* β-O$_{5}$V$_{2}$ in P2$_{1}$/m, Ar interstitial: the study of a defect (r2SCAN+rVV10, against HSE06's band edges) defect formation energy for a midgap Fermi level, minimized over the allowed atomic chemical potentials 3.86 eV
* cubic ordered Cd$_{0.25}$Zn$_{0.75}$Se in P-43m, Cu incorporated on the Zn sublattice: the study of a defect (r2SCAN, against HSE06's band edges) defect formation energy for a midgap Fermi level, minimized over the allowed atomic chemical potentials 0.29 eV
* zinc-blende InP, N interstitial: the study of a defect (r2SCAN, against HSE06's band edges) defect formation energy for a midgap Fermi level, minimized over the allowed atomic chemical potentials 3.47 eV
* wurtzite GaN in P6$_{3}$mc, Fe incorporated on the Ga sublattice: the study of a defect (r2SCAN, against HSE06's band edges) defect formation energy for a midgap Fermi level, minimized over the allowed atomic chemical potentials 1.39 eV
* beta-Ga$_{2}$O$_{3}$, Ni incorporated on the Ga sublattice: the study of a defect (r2SCAN, against HSE06's band edges) defect formation energy for a midgap Fermi level, minimized over the allowed atomic chemical potentials 1.05 eV
* monoclinic N$_{2}$OZr$_{2}$ in C2/m, Pd incorporated on the Zr sublattice: the study of a defect (r2SCAN, against HSE06's band edges) defect formation energy for a midgap Fermi level, minimized over the allowed atomic chemical potentials 4.73 eV, defect emission peak energy 0.74 eV, classical capture barrier height in the configuration coordinate diagram 0.14 eV